{"compound": "Y-substituted m-phase ZrO₂ (P21/c) with an Y cation fraction of 6.25% and a compensating O-vacancy fraction of 1.56%", "system": "on a (001) polar-phase template at -1% epitaxial strain, in its own energetically favored orientation, one Zr₃₀Y₂O₆₃ quasirandom configuration", "method": "DFT (LDA)", "remark": "not checked against measurements", "mean static relative permittivity at constant strain": 18.5, "ε⊥ at constant strain (long axis ∥ film normal, twofold axis in the film plane)": 15.9, "average ion-clamped dielectric constant ε∞": 5.21, "lowest principal low-frequency permittivity at constant strain, electronic plus ionic": 15.7, "intermediate principal value of the clamped static dielectric tensor": 19.3, "greatest principal value of the static relative permittivity tensor at zero strain change": 20.4}
{"compound": "Ruddlesden-Popper Sr₂TiO₄ with Sr-site Pb substitution (x = 4/4 per formula unit)", "system": "lowest arrangement found, stress-free, space group P21/m, the ideal Ruddlesden-Popper cell's axes a ≤ b, single domain at 0 K and fixed strain", "method": "DFT (LDA)", "remark": "the same calculation in r2SCAN+rVV10 missed its lab check", "orientationally averaged static dielectric constant": 36.2, "εa(0)": 57.0, "static κ along the b axis": 26.2, "c-axis static dielectric constant": 25.5}
{"compound": "polar orthorhombic HfO₂ (space group 29) with cation-site Mg at 3.12% and compensating O vacancies on 1.56% of the O sublattice", "system": "(001) growth plane, +2% biaxial strain, disorder represented by a single quasi-random Hf₃₁MgO₆₃ supercell", "method": "DFT (r2SCAN)", "remark": "not checked against measurements", "mean static relative permittivity at constant strain": 24.0, "static relative permittivity εr along the film normal at constant strain": 24.8, "average ion-clamped dielectric constant ε∞": 4.61, "εa at fixed strain (static, long axis)": 20.0, "b-axis static k value at fixed strain": 27.2, "static relative permittivity εr along the polar c-axis at constant strain": 24.8}
{"compound": "Sr-doped tetragonal (P42/nmc) Hf₀.₅Zr₀.₅O₂ with Sr on 3.12% of cation sites and compensating vacancies on 1.56% of O sites", "system": "zero stress, one Zr₁₆Hf₁₅SrO₆₃ special quasirandom structure (SQS)", "method": "DFT (r2SCAN)", "remark": "the same calculation in r2SCAN+rVV10 missed its lab check; the tetragonal cell is distorted, and is tetragonal only on average; functionals disagree widely", "mean static relative permittivity at constant strain": 32.7, "lowest principal low-frequency permittivity at constant strain, electronic plus ionic": 21.4, "intermediate principal value of the clamped static dielectric tensor": 37.0, "greatest principal value of the static relative permittivity tensor at zero strain change": 39.7}
{"compound": "P21/c-phase HfO₂ with 6.25% of the cation sites taken by Sc and 3.12% of the anion sites taken by F", "system": "zero stress, one Hf₃₀Sc₂O₆₂F₂ special quasirandom structure (SQS)", "method": "DFT (LDA)", "mean static relative permittivity at constant strain": 17.1, "lowest principal low-frequency permittivity at constant strain, electronic plus ionic": 14.2, "intermediate principal value of the clamped static dielectric tensor": 17.8, "greatest principal value of the static relative permittivity tensor at zero strain change": 19.3}
{"compound": "polar orthorhombic (Pca21) ZrO2 with Er on 6.25% of the cation sites and compensating vacancies on 1.56% of the O sites", "system": "(111) film at 0% biaxial strain, one quasi-random Zr30Er2O63 cell", "method": "r2SCAN+rVV10", "remark": "not checked against measurements", "mean static relative permittivity at constant strain": 25.2, "static relative permittivity εr along the film normal at constant strain": 24.9, "average ion-clamped dielectric constant ε∞": 4.98, "εa at fixed strain (static, long axis)": 21.1, "b-axis static k value at fixed strain": 26.4, "static relative permittivity εr along the polar c-axis at constant strain": 28.2}
{"compound": "In-substituted m-phase ZrO₂ (P21/c) with an In cation fraction of 6.25% and a compensating O-vacancy fraction of 1.56%", "system": "on a (111) polar-phase template at +2% epitaxial strain, in its own energetically favored orientation, one Zr₃₀In₂O₆₃ quasirandom configuration", "method": "DFT (LDA)", "remark": "not checked against measurements", "mean static relative permittivity at constant strain": 20.5, "out-of-plane static dielectric constant (constant strain, long axis ~55° and twofold axis ~55° from the film normal, normal inside the obtuse angle)": 20.9, "average ion-clamped dielectric constant ε∞": 5.41, "lowest principal low-frequency permittivity at constant strain, electronic plus ionic": 17.8, "intermediate principal value of the clamped static dielectric tensor": 21.3, "greatest principal value of the static relative permittivity tensor at zero strain change": 22.4}
{"compound": "rutile TiO₂ supercell (8 formula units) with 2 Sc and 1 W substituting for Ti atoms", "system": "lowest-energy configuration found, relaxed at zero stress, space group Imm2, ideal rutile axes a ≤ b, single domain, clamped, 0 K", "method": "r2SCAN+rVV10 with PBEsol's Born charges and ε∞", "remark": "this method missed its lab check; the cell is polar, so this may be a frozen ferroelectric's response; undoped rutile TiO2 comes out much too soft", "orientationally averaged static dielectric constant": 80.1, "εa(0)": 63.7, "static κ along the b axis": 63.7, "c-axis static dielectric constant": 113}
{"compound": "titanium-doped ZrO₂ in the polar Pca2_1 phase, Ti on 6.25% of cation sites", "system": "(111) growth plane, -3% biaxial strain, disorder represented by a single quasi-random Zr₃₀Ti₂O₆₄ supercell", "method": "r2SCAN+rVV10", "remark": "not checked against measurements", "mean static relative permittivity at constant strain": 25.1, "static relative permittivity εr along the film normal at constant strain": 27.2, "average ion-clamped dielectric constant ε∞": 5.20, "εa at fixed strain (static, long axis)": 21.2, "b-axis static k value at fixed strain": 25.7, "static relative permittivity εr along the polar c-axis at constant strain": 28.4}
{"compound": "monoclinic HfO₂ (P21/c) missing 1.56% of its O atoms, with the resulting vacancies uncompensated", "system": "clamping: polar-phase (001) plane at +2% biaxial strain, orientation: lowest in energy for this phase, cell: Hf₃₂O₆₃", "method": "DFT (r2SCAN)", "remark": "not checked against measurements", "mean static relative permittivity at constant strain": 17.6, "strain-clamped static permittivity along the film normal, with both the long axis and the twofold axis in the plane of the film": 20.2, "average ion-clamped dielectric constant ε∞": 4.68, "lowest principal low-frequency permittivity at constant strain, electronic plus ionic": 14.8, "intermediate principal value of the clamped static dielectric tensor": 17.8, "greatest principal value of the static relative permittivity tensor at zero strain change": 20.3}
{"compound": "rutile-type TiO₂ with 2 substitutional B on the Ti sublattice and 1 vacancy on the O sublattice per 12-formula-unit cell", "system": "most stable configuration found, fully relaxed cell, P1 symmetry, parent rutile axes a ≤ b, monodomain response at 0 K and fixed strain", "method": "DFT-PBEsol", "remark": "the same calculation in r2SCAN+rVV10 missed its lab check; the rutile cell is partly reconstructed; the rutile cell can't hold a distortion that may lower it; the cell is polar, so this may be a frozen ferroelectric's response; undoped rutile TiO2 comes out much too soft", "orientationally averaged static dielectric constant": 83.8, "εa(0)": 69.7, "static κ along the b axis": 88.0, "c-axis static dielectric constant": 93.7}
{"compound": "polar orthorhombic (Pca21) HfO2 with Lu on 3.12% of the cation sites and Ta on 3.12% of the cation sites", "system": "stress-free, one quasi-random Hf30LuTaO64 cell", "method": "DFT-PBEsol", "mean static relative permittivity at constant strain": 22.5, "εa at fixed strain (static, long axis)": 20.2, "b-axis static k value at fixed strain": 25.0, "static relative permittivity εr along the polar c-axis at constant strain": 22.4}